{"compound": "CaAu2(SO4)4", "space_group": "C2/m", "system": "holes", "method": "r2SCAN with spin–orbit coupling", "remark": "The holes are so heavy that they may hop rather than move in bands, which the calculation assumes", "300 K Seebeck coefficient when doped to 1e+18 carriers per cubic centimeter [uV/K]": 766, "300 K Seebeck coefficient when doped to 1e+19 carriers per cubic centimeter [uV/K]": 568, "300 K Seebeck coefficient when doped to 1e+20 carriers per cubic centimeter [uV/K]": 369, "300 K Seebeck coefficient when doped to 1e+21 carriers per cubic centimeter [uV/K]": 162}
{"compound": "Y3AsO7", "space_group": "No. 63", "system": "valence-band holes", "method": "HSE06 with spin–orbit coupling", "300 K Seebeck coefficient when doped to 1e+18 carriers per cubic centimeter [uV/K]": 560, "300 K Seebeck coefficient when doped to 1e+19 carriers per cubic centimeter [uV/K]": 363, "300 K Seebeck coefficient when doped to 1e+20 carriers per cubic centimeter [uV/K]": 177, "300 K Seebeck coefficient when doped to 1e+21 carriers per cubic centimeter [uV/K]": 55}
{"compound": "MgZnTe2", "space_group": "Cm", "system": "electrons", "method": "r2SCAN with spin–orbit coupling", "300 K Seebeck coefficient when doped to 1e+18 carriers per cubic centimeter [uV/K]": -280, "300 K Seebeck coefficient when doped to 1e+19 carriers per cubic centimeter [uV/K]": -115, "300 K Seebeck coefficient when doped to 1e+20 carriers per cubic centimeter [uV/K]": -58}
{"compound": "paradamite (Zn2(AsO4)(OH))", "system": "conduction electrons", "method": "HSE06 with spin–orbit coupling", "300 K Seebeck coefficient when doped to 1e+18 carriers per cubic centimeter [uV/K]": -366, "300 K Seebeck coefficient when doped to 1e+19 carriers per cubic centimeter [uV/K]": -179, "300 K Seebeck coefficient when doped to 1e+20 carriers per cubic centimeter [uV/K]": -52}
{"compound": "Sr2ScTaS6", "space_group": "No. 14", "system": "conduction electrons", "method": "HSE06 with spin–orbit coupling", "300 K Seebeck coefficient when doped to 1e+18 carriers per cubic centimeter [uV/K]": -534, "300 K Seebeck coefficient when doped to 1e+19 carriers per cubic centimeter [uV/K]": -346, "300 K Seebeck coefficient when doped to 1e+20 carriers per cubic centimeter [uV/K]": -184, "300 K Seebeck coefficient when doped to 1e+21 carriers per cubic centimeter [uV/K]": -48}
{"compound": "LiHoO2", "space_group": "No. 14", "system": "valence-band holes", "method": "r2SCAN with spin–orbit coupling", "300 K Seebeck coefficient when doped to 1e+18 carriers per cubic centimeter [uV/K]": 745, "300 K Seebeck coefficient when doped to 1e+19 carriers per cubic centimeter [uV/K]": 547, "300 K Seebeck coefficient when doped to 1e+20 carriers per cubic centimeter [uV/K]": 353, "300 K Seebeck coefficient when doped to 1e+21 carriers per cubic centimeter [uV/K]": 175}
{"compound": "NaZr2(PO4)3", "space_group": "R-3c", "system": "electrons", "method": "r2SCAN with spin–orbit coupling", "remark": "The electrons are so heavy that they may hop rather than move in bands, which the calculation assumes", "300 K Seebeck coefficient when doped to 1e+18 carriers per cubic centimeter [uV/K]": -720, "300 K Seebeck coefficient when doped to 1e+19 carriers per cubic centimeter [uV/K]": -522, "300 K Seebeck coefficient when doped to 1e+20 carriers per cubic centimeter [uV/K]": -322, "300 K Seebeck coefficient when doped to 1e+21 carriers per cubic centimeter [uV/K]": -116}
{"compound": "Na4Ti5O12", "space_group": "No. 12", "system": "conduction electrons", "method": "HSE06 with spin–orbit coupling", "300 K Seebeck coefficient when doped to 1e+18 carriers per cubic centimeter [uV/K]": -723, "300 K Seebeck coefficient when doped to 1e+19 carriers per cubic centimeter [uV/K]": -525, "300 K Seebeck coefficient when doped to 1e+20 carriers per cubic centimeter [uV/K]": -327, "300 K Seebeck coefficient when doped to 1e+21 carriers per cubic centimeter [uV/K]": -129}
{"compound": "WOCl4", "space_group": "I4", "system": "electrons", "method": "r2SCAN with spin–orbit coupling", "300 K Seebeck coefficient when doped to 1e+18 carriers per cubic centimeter [uV/K]": -628, "300 K Seebeck coefficient when doped to 1e+19 carriers per cubic centimeter [uV/K]": -430, "300 K Seebeck coefficient when doped to 1e+20 carriers per cubic centimeter [uV/K]": -238, "300 K Seebeck coefficient when doped to 1e+21 carriers per cubic centimeter [uV/K]": -87}
{"compound": "Rb2BeF4", "space_group": "Pnma", "system": "electrons", "method": "r2SCAN with spin–orbit coupling", "300 K Seebeck coefficient when doped to 1e+18 carriers per cubic centimeter [uV/K]": -406, "300 K Seebeck coefficient when doped to 1e+19 carriers per cubic centimeter [uV/K]": -215, "300 K Seebeck coefficient when doped to 1e+20 carriers per cubic centimeter [uV/K]": -69}
{"compound": "Sr2Cu2ZnO2Se2", "space_group": "No. 139", "system": "valence-band holes", "method": "HSE06 with spin–orbit coupling", "300 K Seebeck coefficient when doped to 1e+18 carriers per cubic centimeter [uV/K]": 533, "300 K Seebeck coefficient when doped to 1e+19 carriers per cubic centimeter [uV/K]": 338, "300 K Seebeck coefficient when doped to 1e+20 carriers per cubic centimeter [uV/K]": 163, "300 K Seebeck coefficient when doped to 1e+21 carriers per cubic centimeter [uV/K]": 62}
{"compound": "ordered W0.5Mo0.5Se2", "space_group": "No. 164", "system": "valence-band holes", "method": "r2SCAN with spin–orbit coupling", "remark": "The undoped crystal's own electrons and holes change the coefficient by 10 μV/K or more up to 10¹⁸ per cm³ at 900 K, and the second set's often at heavier doping and lower temperature too. Those values hang on the gap, and on giving electrons and holes the same relaxation time. r2SCAN usually makes a gap too narrow. HSE06 gives these bands a gap of 1.31 eV", "300 K Seebeck coefficient when doped to 1e+18 carriers per cubic centimeter [uV/K]": 496, "300 K Seebeck coefficient when doped to 1e+19 carriers per cubic centimeter [uV/K]": 301, "300 K Seebeck coefficient when doped to 1e+20 carriers per cubic centimeter [uV/K]": 135, "300 K Seebeck coefficient when doped to 1e+21 carriers per cubic centimeter [uV/K]": 35}
{"compound": "scheelite-type CaWO4", "system": "valence-band holes", "method": "r2SCAN with spin–orbit coupling", "300 K Seebeck coefficient when doped to 1e+18 carriers per cubic centimeter [uV/K]": 699, "300 K Seebeck coefficient when doped to 1e+19 carriers per cubic centimeter [uV/K]": 502, "300 K Seebeck coefficient when doped to 1e+20 carriers per cubic centimeter [uV/K]": 312, "300 K Seebeck coefficient when doped to 1e+21 carriers per cubic centimeter [uV/K]": 159}
{"compound": "monoclinic GaTe", "space_group": "No. 12", "system": "conduction electrons", "method": "HSE06 with spin–orbit coupling", "300 K Seebeck coefficient when doped to 1e+18 carriers per cubic centimeter [uV/K]": -460, "300 K Seebeck coefficient when doped to 1e+19 carriers per cubic centimeter [uV/K]": -269, "300 K Seebeck coefficient when doped to 1e+20 carriers per cubic centimeter [uV/K]": -123, "300 K Seebeck coefficient when doped to 1e+21 carriers per cubic centimeter [uV/K]": -43}
{"compound": "Sc4Ti3O12", "space_group": "P1", "system": "holes", "method": "r2SCAN with spin–orbit coupling", "300 K Seebeck coefficient when doped to 1e+18 carriers per cubic centimeter [uV/K]": 711, "300 K Seebeck coefficient when doped to 1e+19 carriers per cubic centimeter [uV/K]": 513, "300 K Seebeck coefficient when doped to 1e+20 carriers per cubic centimeter [uV/K]": 322, "300 K Seebeck coefficient when doped to 1e+21 carriers per cubic centimeter [uV/K]": 153}
{"compound": "YScO3", "space_group": "No. 73", "system": "conduction electrons", "method": "HSE06 with spin–orbit coupling", "300 K Seebeck coefficient when doped to 1e+18 carriers per cubic centimeter [uV/K]": -450, "300 K Seebeck coefficient when doped to 1e+19 carriers per cubic centimeter [uV/K]": -256, "300 K Seebeck coefficient when doped to 1e+20 carriers per cubic centimeter [uV/K]": -95, "300 K Seebeck coefficient when doped to 1e+21 carriers per cubic centimeter [uV/K]": -25}